{"compound": "single Pt adatom on a free-standing pristine 1T-HfS2 monolayer", "system": "relaxed adsorption geometry", "method": "r2SCAN+rVV10", "Bader charge of Pt [e]": -0.19, "atomic moment of platinum by Hirshfeld analysis [μB]": 0.00, "M_tot [μB]": 0, "nearest-neighbor Pt–S distance [Å]": 2.33, "nearest-neighbor Pt–Hf distance [Å]": 2.83}
{"compound": "amorphous In-Ga-Zn oxide (In:Ga:Zn = 3:1:1)", "system": "In atom (neighbours O at 2.12, 2.14, 2.15, 2.22 and 2.34 Å; H at 1.80 Å; nearest metal Zn at 3.10 Å; 1.8 Å from the defect) at interstitial H (charge -1; as H on metal; nearest metals In at 1.8 Å, In at 2.2 Å, Ga at 2.9 Å, In at 3.0 Å and Zn at 3.7 Å)", "method": "r2SCAN", "remark": "such values missed their lab check, which had only other elements; a learned potential made the glass; usually not the lowest form at this charge; includes a lasting rearrangement of the glass", "indium-115 quadrupolar coupling C_Q [MHz]": -245, "EFG tensor asymmetry": 0.48}
{"compound": "random wurtzite Al0.917Y0.083N alloy", "method": "r2SCAN", "⟨q_Bader(Al)⟩ [e]": 2.50, "⟨q_Bader(Y)⟩ [e]": 1.98, "⟨q_Bader(N)⟩ [e]": -2.45}
{"compound": "anatase-type TiO2 with Ti-site co-doping by 2 Ga and 2 Sb per 8 formula units", "system": "lowest-energy configuration found, zero stress, space group P2, axes of the ideal anatase cell with a ≤ b", "method": "LDA", "remark": "not checked against measurements", "lattice constant a [Å]": 3.790, "length of lattice vector b [Å]": 3.790, "unit-cell dimension c [Å]": 9.654, "volume per formula unit [Å^3]": 34.67, "maximum angular distortion of the unit cell from 90° [°]": 0.4}
{"compound": "zinc blende AlN with Ca on 8.33% of the cation sites and Si on 8.33% of the cation sites", "system": "stress-free, one quasi-random Al40Ca4Si4N48 cell", "method": "r2SCAN", "remark": "not checked against measurements", "a [Å]": 4.421}
{"compound": "substitutional Cl on the O site in amorphous Ga-Zn-O (Ga:Zn = 2:1)", "system": "O site originally coordinated by two Ga at 1.85 and 2.03 Å and two Zn at 2.12 and 2.15 Å", "method": "HSE06", "remark": "a learned potential made the glass; not checked against measurements; one site in one model", "(−1/+1) thermodynamic transition level below the conduction band edge [eV]": -0.38}
{"compound": "the gas-phase dissociation CoF2 → CoF + F", "method": "B2GP-PLYP-D3(BJ)//ωB97X-D3(BJ)", "remark": "not checked against measurements; a ground state's spin is unsure", "bond strength (BDE, 0 K) [eV]": 5.51}
{"compound": "SiH2N(C(CH3)(NCH3))(CH3) on Ni(111)", "method": "rev-vdW-DF2", "net QTAIM charge on the adsorbate [e]": 0.15, "adsorbate-induced work function change, one adsorbate per 0.85 nm² [eV]": -1.88, "highest unscaled harmonic adsorbate frequency ω_max [1/cm]": 3081}
{"compound": "OH-terminated amorphous HfO2 (6.7 OH nm⁻²)", "system": "bis(cyclopentadienyl)dimethylhafnium adsorbed on a full inhibitor layer of bis(dimethylamino)dimethylsilane (bound by SiMe2(NMe2)2 + H* → SiC4H12N* + C2H7N; 1.7 per nm²), 1.19 nm² supercell", "method": "transition-state theory on optB88-vdW//r2SCAN+rVV10", "remark": "not checked against measurements; one patch of a glass that a learned potential made; with estimated vibrations", "Arrhenius desorption activation energy of the intact molecule at 250 °C [eV]": 0.71, "log10 k_des (k_des in s⁻¹) for desorption of the intact molecule at 150 °C": 9.4, "log10 k_des (k_des in s⁻¹) for desorption of the intact molecule at 250 °C": 11.0, "log10 k_des (k_des in s⁻¹) for desorption of the intact molecule at 350 °C": 12.1}
{"compound": "gas-phase reaction Si(NCO)4 + HF → SiF(NCO)3 + HNCO", "method": "r2SCAN-D4//PBE0-D3(BJ)", "remark": "not checked against measurements; the barrier from the reactants' complex may be much higher", "one-step enthalpic barrier at 298 K, measured from the isolated reactants [kJ mol⁻¹]": 80.9}
{"compound": "bare GaN(10-10)", "system": "Cl atom (in ClH2Si; bonded to Si, and to Ga of the surface) of reacted SiH2Cl2 (split into ClH2Si (on Ga and N) and Cl (on Ga)), coverage 1.01 per nm²", "method": "r2SCAN ΔSCF on r2SCAN+rVV10 geometries", "remark": "its lab check passed, but had no case like this; other products may be lower", "binding energy Eb of the chlorine 2p3/2 level with respect to the vacuum level of the surface without adsorbates (calibrated to one measured line) [eV]": 205.13}
{"compound": "the gas-phase ion-pair formation e⁻ + EtPO3H2 → CH2P(O)(OH)2⁻ + CH3⁺ + e⁻", "system": "parent molecule: ethylphosphonic acid", "method": "PBE0-D3(BJ)//ωB97X-D3(BJ)", "remark": "not checked against measurements", "thermodynamic threshold (T = 0 K) [eV]": 12.03}
{"compound": "a Si dangling bond (backed by two O and one Si) with added H near the interface of SiO2 on Si0.75Ge0.25(110) strained to Si", "system": "1.4 Å into the amorphous SiO2 from interface 1", "method": "HSE06", "remark": "one site in one model; a lower structure may be missing; this method missed its lab check", "binding energy (positive if bound) relative to interstitial H 9.5 Å into the Si0.75Ge0.25 (Fermi level at the VBM of Si0.75Ge0.25) [eV]": 2.28, "binding energy (positive if bound) relative to interstitial H 9.5 Å into the Si0.75Ge0.25 (Fermi level at mid-gap of Si0.75Ge0.25) [eV]": 3.08, "binding energy (positive if bound) relative to interstitial H 9.5 Å into the Si0.75Ge0.25 (Fermi level at the CBM of Si0.75Ge0.25) [eV]": 2.69}
{"compound": "reaction Ti(CH3)CpCl2* + H* → TiCpCl2* + CH4* on Al-terminated Al3Ti(110)", "method": "RPBE//rev-vdW-DF2", "remark": "this method puts whole depositions too far uphill", "surface reaction energy ΔE, each adsorbate in its own cell [eV]": -1.77}
{"compound": "NbRu", "space_group": "#123", "system": "after r2SCAN structural relaxation", "method": "PBEsol", "remark": "the lattice has imaginary phonons at 295 K in one or more functionals", "ρ₀λ product along a (constant mean free path approximation) [×10⁻¹⁶ Ω m²]": 5.65, "ρ₀λ product along c (constant mean free path approximation) [×10⁻¹⁶ Ω m²]": 4.68, "constant-mean-free-path ρλ (harmonic mean over the three principal axes) [×10⁻¹⁶ Ω m²]": 5.28}
{"compound": "gas-phase dissociative electron attachment e⁻ + Nb(NtBu)H → Nb(NtBu) + H⁻", "method": "r2SCAN-D4//ωB97X-D3(BJ)", "remark": "not checked against measurements", "thermodynamic threshold (T = 0 K) [eV]": 2.09}
{"compound": "interstitial H in the Si4O5N2/Si(001) interface region", "system": "0.5 Å into the Si from interface 2, bonded to 1 N at charge +1, bonded to 1 Si at charge -1", "method": "TASK", "remark": "one site in one model; its depth differs with its charge; the same calculation in HSE06 missed its lab check", "thermodynamic transition level ε(+1/-1) relative to the Si valence band maximum [eV]": 0.75}
{"compound": "AlN", "space_group": "#186", "system": "wurtzite phase, tensile loading along [0001] at a fixed pressure of −2 GPa, remaining stresses relaxed, stress and strain measured from the hydrostatically loaded crystal", "method": "r2SCAN", "transverse strain along [2-1-10] at 15% tensile strain [%]": -1.2, "transverse strain along [2-1-10] at 16.2% tensile strain [%]": -1.1, "transverse strain along [2-1-10] at 17.5% tensile strain [%]": -1.1}
{"compound": "SiI2N(C(CH3)(NCH(CH3)2))(CH(CH3)2) adsorbed on Ni-terminated δ-Ni2Si(100) (axes b < a < c)", "method": "r2SCAN+rVV10//rev-vdW-DF2", "remark": "the same calculation in rev-vdW-DF2 missed its lab check", "formation energy against CH4(g), NH3(g), SiH4(g), HI(g) and H2(g) [eV]": 2.70}
{"compound": "Pt", "space_group": "#225", "system": "step-edge kink (close-packed B step with triangular microfacets) on the (111) facet, 10-fold coordinated Pt site (neighbors within 3.32 Å) on vicinal (17 19 9) with 8.0 Å wide terraces and a kink–kink distance of 12.5 Å, no reconstruction", "method": "PBEsol", "outward relaxation perpendicular to the vicinal surface relative to the bulk-terminated position [Å]": 0.19, "mean signed deviation of bond lengths from their bulk values [%]": 0.5, "centre of gravity of the occupied d states referenced to the Fermi energy [eV]": -2.88}
{"compound": "2×1-reconstructed Ge(100) with each dimer atom terminated by one H", "system": "reaction Ge-H* + HfCl4 → Ge-Cl* + HfHCl3 (ligand's swap with surface hydrogen), 1.28 nm² surface cell", "method": "ωB97M-V//r2SCAN+rVV10", "remark": "not checked against measurements", "activation barrier from the adsorbed state [eV]": 1.36, "TS energy vs. separated reactants [eV]": 0.69, "reverse activation energy from the adsorbed products [eV]": 0.27, "energetic span of the reaction path, desorption included (largest rise from any state to a later one) [eV]": 1.93}
{"compound": "zirconium-alloyed rutile TiO2 containing 1 Zr in place of Ti per 8 formula units", "system": "(101) film coherently strained to IrO2, space group P-1", "method": "r2SCAN+rVV10", "remark": "not checked against measurements; for one orientation of the dopants", "effective CN of Zr atoms": 6, "Δr_max(Zr) from the ideal site [Å]": 0.00, "Δr_max(O) from the ideal site [Å]": 0.15}
{"compound": "zinc-blende SiC", "system": "As dopant on a Si site (As_{Si}), N_defect = 1e20 cm^-3, charge state +1, free-carrier scattering omitted", "method": "PBEsol (partly with r2SCAN force constants) + T-matrix and Boltzmann transport", "remark": "the same calculation in r2SCAN missed its lab check on dopants that give free carriers; the defect's scattering is probably a little low; may not be converged in the phonon mesh", "phonon thermal conductivity at 300 K with mean free paths limited to 20 nm by boundary scattering [W/mK]": 30.8, "phonon thermal conductivity at 300 K with mean free paths limited to 100 nm by boundary scattering [W/mK]": 70.3, "phonon thermal conductivity at 300 K with mean free paths limited to 1000 nm by boundary scattering [W/mK]": 126}
{"compound": "gas-phase reaction ZnMe(SiH3) → Zn(SiH3) + Me", "method": "r2SCAN-D4//PBE0-D3(BJ)", "remark": "the same calculation in ωB97M-V missed its lab check", "reaction enthalpy for bond cleavage at 298 K [kJ mol⁻¹]": 277.6}